First-principles data

| compound | system | theory | remark | result |
|---|---|---|---|---|
| substrate-free ZrO2 film with a thickness of 4 cation layers, cut parallel to the (111) plane of the polar Pca21 crystal | polar axis: c, supercell: 1×2, negative-to-positive face transfer: 1 O²⁻ per 92 Å² | LDA on r2SCAN+rVV10 geometries | not checked against measurements | surface energy γ (mean of both faces) 1.46 J/m²; ΔE vs. bulk monoclinic (P21/c) 562.3 meV per cation; energy of the parent bulk crystal relative to the bulk monoclinic (P21/c) phase 40.1 meV per cation; ΔE per added surface charge pair vs. the bare slab (ΔE < 0 is favorable) -0.468 eV; difference in vacuum energy level, positively poled face minus negatively poled face 0.21 eV |
| wurtzite AlN with Mg on 12.5% of the cation sites and Zr on 12.5% of the cation sites | stress-free, one quasi-random Al36Mg6Zr6N48 cell | DFT-HSE06 | the same calculation in r2SCAN+rVV10 missed its lab check | electromechanical coupling factor kt² 18.1 % |